Calculated properties

Within DFT (r2SCAN), CaPdVO5 in P-1, no. 2 is found to have a magnitude of e²qQ/h at the V site of 3.81 MHz and a highest pure quadrupole resonance frequency of vanadium of 0.730 MHz.
Within DFT (r2SCAN), Nb2Ni2Rh in P4/mbm, no. 127 is found to have a magnitude of e²qQ/h at the Ni site of 24.7 MHz, a highest pure quadrupole resonance frequency of nickel of 12.7 MHz, a Vzz(Rh) of 6.88 ×10²¹ V/m² and a Rh-site field-gradient asymmetry parameter of 0.00.